{"formula": "a-InGaZnO₄", "case": "10 non-hydroxyl O atoms (those within 4 Å of the defect) at interstitial H (charge +1; as a hydroxyl; nearest metals In at 2.5 Å, Ga at 2.5 Å, Zn at 2.5 Å, In at 2.5 Å and In at 3.0 Å)", "xc": "DFT (r2SCAN)", "remark": "not checked against measurements; a learned potential made the glass; without the cell's charged background, about 0.2 eV higher per unit of positive charge", "initial-state ⟨E_B(defect) − E_B(no defect)⟩ for the O 1s level of the same atoms [eV]": 0.23}